Al2B2N2SbAs (Cm)
functional: optB88-vdW
DOS near E_F (about ±0.2 eV): 0.039 states/eV per atom

Sn2AsTe (R-3m)
functional: BEEF-vdW
DOS near E_F (about ±0.2 eV): 0.631 states/eV per atom

NbMo2C2N (Amm2)
functional: optPBE-vdW
DOS near E_F (about ±0.2 eV): 0.202 states/eV per atom

KIrS2 (R-3m)
functional: GGA-PBEsol
DOS near E_F (about ±0.2 eV): 0.230 states/eV per atom
average Fermi velocity: 2.273 10⁵ m/s

YSc3Zn4 (P4/mmm)
functional: HSE
DOS near E_F (about ±0.2 eV): 0.591 states/eV per atom

Mg4ZnAl (I422)
functional: r²SCAN
DOS near E_F (about ±0.2 eV): 0.369 states/eV per atom
ħω_p (directional average): 6.672 eV
free-carrier plasma energy in the ab plane: 6.492 eV
Drude plasma energy ħω_p along the c axis: 7.019 eV
ρ_0λ averaged over transport directions: 11.39 10⁻¹⁶ Ω m²
in-plane ρλ product: 11.86 10⁻¹⁶ Ω m²

LaMnFeSi2 (I-4m2)
functional: MS1
DOS near E_F (about ±0.2 eV): 0.598 states/eV per atom
electron spin polarization in an energy window around E_F: 11.81 %
maximum local spin moment: 3.505 Bohr magnetons

Zr3V2CN4 (P3m1)
functional: r²SCAN
DOS near E_F (about ±0.2 eV): 0.359 states/eV per atom
electron spin polarization in an energy window around E_F: 0.84 %
maximum local spin moment: 0.558 Bohr magnetons

L12 AuAg3 (Pm-3m)
functional: r²SCAN
remark: doubtful
DOS near E_F (about ±0.2 eV): 0.288 states/eV per atom
average Fermi velocity: 11.31 10⁵ m/s

rhodium monophosphide (RhP) (Pnma)
functional: WC
DOS near E_F (about ±0.2 eV): 0.460 states/eV per atom

HfTaAl2 (P4/mmm)
functional: HSE
DOS near E_F (about ±0.2 eV): 0.413 states/eV per atom

Ge2N2O (I4/mmm)
functional: WC
DOS near E_F (about ±0.2 eV): 0.148 states/eV per atom

antiperovskite tetramanganese nitride
functional: r²SCAN
DOS near E_F (about ±0.2 eV): 0.848 states/eV per atom
electron spin polarization in an energy window around E_F: -63.50 %
maximum local spin moment: 3.967 Bohr magnetons
observed: ordered moment = 3.9 μB (for Mn, corner site, neutron diffraction)

Sc2ZnC (P63/mmc)
functional: BEEF-vdW
DOS near E_F (about ±0.2 eV): 0.958 states/eV per atom

LaRu2SiAs (I4mm), -0.5% biaxial strain in the (001) plane
functional: optB88-vdW
DOS near E_F (about ±0.2 eV): 0.452 states/eV per atom
strain energy E_s: 0.855 meV atom⁻¹
mean in-plane stress (negative in compression): -1.400 GPa

LaIrAsO (P4/nmm)
functional: r2SCAN+rVV10
DOS near E_F (about ±0.2 eV): 0.283 states/eV per atom

iron diboride (FeB2) (P63/mmc)
functional: rVV10
DOS near E_F (about ±0.2 eV): 0.526 states/eV per atom

MgTi4AlC2 (P-6m2), at the lattice parameters of MgV4AlC2
functional: SOGGA
DOS near E_F (about ±0.2 eV): 0.631 states/eV per atom

Hf4IrAu (P4/mmm), uniaxial [001] strain of +3%
functional: HSE
DOS near E_F (about ±0.2 eV): 0.343 states/eV per atom
uniaxial stress σ (positive in tension): 3.712 GPa

ZrMoRu (I4mm), on the lattice of ZrTaRu
functional: HSE
DOS near E_F (about ±0.2 eV): 0.712 states/eV per atom
average Fermi velocity: 3.695 10⁵ m/s

Sc2RuPt (P4/mmm)
functional: HSE
DOS near E_F (about ±0.2 eV): 0.186 states/eV per atom
Hill shear modulus: 81.20 GPa
Young's modulus E in the Hill approximation: 207.7 GPa
elastic modulus C11: 284.3 GPa
elastic modulus C12: 96.98 GPa
elastic modulus C13: 87.24 GPa

Y2ZnIn (Amm2)
functional: GGA-PBEsol
DOS near E_F (about ±0.2 eV): 1.029 states/eV per atom
average Fermi velocity: 2.607 10⁵ m/s
Hill shear modulus: 34.88 GPa
Young's modulus E in the Hill approximation: 88.22 GPa
ħω_p (directional average): 3.053 eV
ρ_0λ averaged over transport directions: 19.35 10⁻¹⁶ Ω m²

TiMo2SiC4 (P3m1)
functional: HSE
DOS near E_F (about ±0.2 eV): 0.167 states/eV per atom

NbNiSi (I4/mmm)
functional: HSEsol+SOC
DOS near E_F (about ±0.2 eV): 0.365 states/eV per atom

Zr2N2Te (P63/mmc), at 10 GPa
functional: r2SCAN-L
DOS near E_F (about ±0.2 eV): 0.068 states/eV per atom

Sc2Fe3Ir (R-3m)
functional: WC
DOS near E_F (about ±0.2 eV): 0.959 states/eV per atom
electron spin polarization in an energy window around E_F: -3.96 %
maximum local spin moment: 1.747 Bohr magnetons

ZnIr2Ga (Fm-3m), at the lattice parameters of ZnCo2Ga
functional: GGA-PBEsol
DOS near E_F (about ±0.2 eV): 0.185 states/eV per atom
average Fermi velocity: 11.77 10⁵ m/s

AgLaPtAu (R3m)
functional: HSE12s
DOS near E_F (about ±0.2 eV): 0.290 states/eV per atom
average Fermi velocity: 7.200 10⁵ m/s

NbW (Cmme)
functional: LAK
DOS near E_F (about ±0.2 eV): 0.681 states/eV per atom
average Fermi velocity: 5.722 10⁵ m/s

Fe2Al (I4/mcm)
functional: SOGGA
DOS near E_F (about ±0.2 eV): 0.769 states/eV per atom
electron spin polarization in an energy window around E_F: -38.78 %
maximum local spin moment: 2.162 Bohr magnetons

HgSnSe (Cmme), at a pressure of 6 GPa
functional: r2SCAN+SOC
DOS near E_F (about ±0.2 eV): 0.137 states/eV per atom

ZrHfMo (P3m1)
functional: WC
DOS near E_F (about ±0.2 eV): 1.006 states/eV per atom